DFT results

According to MACE-MPA-0 (machine-learned potential), a (0001) slab of In3Ni2 (space group P-3m1) (15.7 Å film) has a surface energy of 0.89 J/m².
At the SevenNet-l3i5+D3(BJ) (machine-learned potential) level, the (100) surface of monoclinic AlGaO3 (space group C2/m) (11.8 Å film) shows a surface energy of 0.72 J/m².
Experimentally, Pt (Fm-3m) has a mean surface energy of 2.28 J/m² (polycrystal). According to MACE-MPA-0 (machine-learned potential), a (110) slab of fcc Pt (9.7 Å film) has a surface energy of 2.06 J/m².
According to EAM (force field), a (001) slab of Ni2Pd (space group C2/c) (6.3 Å film) has a surface energy of 1.56 J/m².
At the PET-OMat-S+D3(BJ) (machine-learned potential) level, a (11-20) slab of Al2InN3 (space group P3m1) (6.5 Å film) shows a surface energy of 1.94 J/m².
At the DFT (PBE) level, a (11-20) slab of KO3Br (space group R3m) (9.1 Å film) shows a surface energy of 0.12 J/m².
When the (110) surface of ZnSe (F-43m) is measured, the surface energy is 0.6 J/m² ((110) face, fracture energy, fracture experiments). According to PET-OMat-S (machine-learned potential), a (110) slab of zinc-blende ZnSe (10.0 Å film) has a surface energy of 0.31 J/m².
At the PET-MAD-S 1.6 (machine-learned potential) level, a (110) slab of MoW2Ta2 (space group I4mm) (4.6 Å film) shows a surface energy of 3.07 J/m².
At the DFT (PBE) level, the (111) surface of Pd3Li (space group Pm-3m) (9.0 Å film) shows a surface energy of 1.14 J/m².
At the PET-OMat-S (machine-learned potential) level, a (11-20) slab of TaGe2Sb (space group R3m) (5.5 Å film) shows a surface energy of 0.69 J/m².
At the rev-vdW-DF2 level, a (111) slab of NiSi2 (space group Fm-3m) (15.6 Å film) (remark: doubtful: it includes the strain energy of another functional's geometry) shows a surface energy of 1.25 J/m².
At the DFT (PBE) level, a (11-20) slab of Nb2CN (space group P3m1) (9.9 Å film) shows a surface energy of 1.41 J/m².
According to DFT (PBE), the (10-10) surface of Li2HfF6 (space group P-31m) (12.9 Å film) (remark: doubtful: it includes the strain energy of another functional's geometry) has a surface energy of 0.30 J/m².
At the DFT (PBE) level, a (11-20) slab of VTiZrN3 (space group P3m1) (4.6 Å film) (remark: doubtful: it includes the strain energy of another functional's geometry) shows a surface energy of 2.50 J/m².
Experimentally, the (001) surface of NaCl (Fm-3m) has a surface energy of 0.3 J/m² ((001) face, extrapolated to 0 K, cleavage or contact angle). At the MS2 level, a (001) slab of rock-salt NaCl (14.0 Å film) (remark: doubtful: it includes the strain energy of another functional's geometry) shows a surface energy of 0.18 J/m².
In the lab, Ti (P63/mmc) shows a mean surface energy of 1.7 J/m². According to DFT-LDA, a (11-20) slab of α-Ti (4.3 Å film) has a surface energy of 2.33 J/m².